First-principles data

r2SCAN meta-GGA predicts that the Sn 3d core level of CoSn [P6/mmm] (reference: white tin, in space group 141) has a binding energy from the Fermi level of 485.14 eV, a binding energy shift of 0.24 eV, an initial state part of the shift of 0.10 eV and a screening part of the shift of 0.14 eV.
r2SCAN meta-GGA predicts that the Al(2p) photoemission peak of Al$_{8}$Fe$_{4}$Sc [#139] (reference: aluminium, in space group 225) has a binding energy from the Fermi level of 72.10 eV, a binding energy shift of -0.60 eV, an initial state part of the shift of -0.85 eV and a screening part of the shift of 0.26 eV.